When an O atom (bonded to 2 In and 1 Ga at 1.81 to 2.14 Å) in a-InGaZnO (In:Ga:Zn = 2:2:1) (quenched structure 8, no defects) is calculated with r²SCAN with semicore states (remark: such values missed their lab check; a learned potential made the glass; the sign means little, as η is near 1), the ¹⁷O quadrupole coupling C_Q (eQV_zz/h) is 4.22 MHz.
We ran r2SCAN meta-GGA on an O atom (bonded to 1 Ga and 3 Zn at 1.86 to 2.19 Å) in amorphous In-Ga-Zn oxide (In:Ga:Zn = 1:4:1) (defect-free, quenched sample 2) (remark: such values missed their lab check; a learned potential made the glass) and found that its ¹⁷O quadrupole coupling C_Q (eQV_zz/h) is 3.67 MHz and its EFG tensor asymmetry is 0.79.
When an O atom (bonded to 3 In and 1 Zn; 2.59 Å from the defect) at an O vacancy holding one H (charge -1; as H on metal; the missing O was bonded to 3 In and 1 Zn; nearest metals In at 1.9 Å, Zn at 2.3 Å, In at 2.3 Å, In at 2.5 Å and In at 3.7 Å) in a-InGaZnO (In:Ga:Zn = 5:1:3) is calculated with r2SCAN meta-GGA (remark: such values missed their lab check; a learned potential made the glass; it may ionize in a larger cell; metals trap two of the electrons, and in HSE06 such forms are almost never as stable as charge +1; the sign means little, as η is near 1), the ¹⁷O quadrupole coupling C_Q (eQV_zz/h) is -1.29 MHz and the EFG tensor asymmetry is 0.91.
When an O atom (neighbours Ga at 1.88 Å (which has 3 O), Zn at 2.08 Å (4 O), In at 2.18 Å (5 O), In at 2.48 Å (6 O); 2.57 Å from the defect) at an O vacancy holding one H (charge +1; as H on metal; the missing O was bonded to 2 Ga and 1 Zn; nearest metals Ga at 1.7 Å, Ga at 1.9 Å, Zn at 2.3 Å, Ga at 3.6 Å and In at 3.8 Å) in low-density amorphous InGaZnO₄ (4.75 g/cm³) is calculated with r2SCAN meta-GGA (remark: such values missed their lab check; a learned potential made the glass), the ¹⁷O quadrupole coupling C_Q (eQV_zz/h) is 3.41 MHz and the EFG tensor asymmetry is 0.79.
We ran r2SCAN meta-GGA on an O atom (neighbours Ga at 1.88 Å (which has 4 O), Ga at 1.89 Å (4 O), In at 2.27 Å (5 O); 2.92 Å from the defect) at an O vacancy holding one H (charge +1; as H on metal; the missing O was bonded to 2 In and 1 Ga; nearest metals Ga at 1.9 Å, In at 2.2 Å, In at 2.4 Å, Ga at 3.0 Å and Ga at 3.4 Å) in amorphous In-Ga oxide (In:Ga = 1:2) (remark: such values missed their lab check; a learned potential made the glass) and found that its ¹⁷O quadrupole coupling C_Q (eQV_zz/h) is 6.72 MHz and its EFG tensor asymmetry is 0.26.
When an O atom (bonded to 2 Ga and 1 Zn; 3.67 Å from the defect) at an O vacancy holding one H (charge -1; as H on metal; the missing O was bonded to 3 Ga; nearest metals Ga at 1.3 Å, Ga at 2.0 Å, Ga at 2.4 Å, Ga at 3.0 Å and Ga at 3.5 Å) in non-crystalline Ga-Zn oxide of metal composition Ga:Zn = 5:1 is calculated with r2SCAN meta-GGA (remark: such values missed their lab check; a learned potential made the glass; metals trap two of the electrons, and in HSE06 such forms are almost never as stable as charge +1), the ¹⁷O quadrupole coupling C_Q (eQV_zz/h) is 5.00 MHz and the EFG tensor asymmetry is 0.14.
When an O atom (bonded to 1 In, 1 Ga and 1 Zn; 1.54 Å from the defect) at interstitial H (charge -1; as a hydroxyl; nearest metals Zn at 2.4 Å, Zn at 2.5 Å, Zn at 2.5 Å, Ga at 2.7 Å and In at 2.8 Å) in a-InGaZnO (In:Ga:Zn = 5:1:6) is calculated with HSE06 on r²SCAN geometries (remark: such values missed their lab check; a learned potential made the glass; it may ionize in a larger cell; metals trap two of the electrons, and in HSE06 such forms are almost never as stable as charge +1; includes a lasting rearrangement of the glass), the ¹⁷O quadrupole coupling C_Q (eQV_zz/h) is 3.20 MHz.
We ran r2SCAN meta-GGA on an O atom (neighbours In at 2.14 Å (which has 5 O), In at 2.18 Å (5 O), In at 2.22 Å (4 O), In at 2.23 Å (5 O); 2.48 Å from the defect) at an O vacancy (charge 0; the missing O was bonded to 3 In; nearest metals In at 1.5 Å, In at 1.9 Å, In at 2.9 Å, In at 3.5 Å and In at 3.7 Å) in amorphous In-Ga-Zn oxide (In:Ga:Zn = 4:1:1) (remark: such values missed their lab check; a learned potential made the glass; the structure isn't a minimum in HSE06; the sign means little, as η is near 1) and found that its ¹⁷O quadrupole coupling C_Q (eQV_zz/h) is -0.96 MHz and its EFG tensor asymmetry is 0.98.
When an O atom (bonded to 2 In, 1 Ga and 1 Zn; 3.99 Å from the defect) at an O vacancy holding one H (charge -1; as H on metal; the missing O was bonded to 2 In and 1 Zn; nearest metals In at 1.7 Å, In at 2.1 Å, Zn at 2.1 Å, In at 3.4 Å and In at 3.5 Å) in a-InGaZnO (In:Ga:Zn = 4:2:3) is calculated with r2SCAN meta-GGA (remark: such values missed their lab check; a learned potential made the glass; metals trap two of the electrons, and in HSE06 such forms are almost never as stable as charge +1; the sign means little, as η is near 1), the ¹⁷O quadrupole coupling C_Q (eQV_zz/h) is 1.72 MHz and the EFG tensor asymmetry is 0.96.
When an O atom (bonded to 1 In and 2 Ga; 3.14 Å from the defect) at an O vacancy (charge +2; the missing O was bonded to 2 In and 1 Ga; nearest metals In at 2.1 Å, In at 2.7 Å, Ga at 3.0 Å, Ga at 3.1 Å and Ga at 3.2 Å) in non-crystalline In-Ga oxide of metal composition In:Ga = 1:1 is calculated with r2SCAN meta-GGA (remark: such values missed their lab check; a learned potential made the glass; includes a lasting rearrangement of the glass), the ¹⁷O quadrupole coupling C_Q (eQV_zz/h) is -4.98 MHz and the EFG tensor asymmetry is 0.81.
When an O atom (neighbours In at 2.03 Å (which has 5 O), In at 2.21 Å (5 O), In at 2.29 Å (6 O), In at 2.29 Å (6 O); 2.66 Å from the defect) at an O vacancy holding one H (charge +1; as H on metal; the missing O was bonded to 4 In; nearest metals In at 1.9 Å, In at 2.2 Å, In at 2.3 Å, In at 2.5 Å and In at 3.7 Å) in In₂O₃ with an amorphous structure is calculated with r2SCAN meta-GGA (remark: such values missed their lab check; a learned potential made the glass), the ¹⁷O quadrupole coupling C_Q (eQV_zz/h) is 3.06 MHz and the EFG tensor asymmetry is 0.49.
When an O atom (bonded to 1 Ga and 3 Zn; 3.86 Å from the defect) at an O vacancy holding two H (charge +2; as one H on metal and a hydroxyl; the missing O was bonded to 4 Zn; nearest metals Zn at 2.1 Å, Zn at 2.2 Å, Zn at 2.3 Å, Zn at 2.8 Å and Zn at 3.7 Å) in non-crystalline Ga-Zn oxide of metal composition Ga:Zn = 1:5 is calculated with r2SCAN meta-GGA (remark: such values missed their lab check; a learned potential made the glass; the sign means little, as η is near 1), the ¹⁷O quadrupole coupling C_Q (eQV_zz/h) is -2.46 MHz and the EFG tensor asymmetry is 0.92.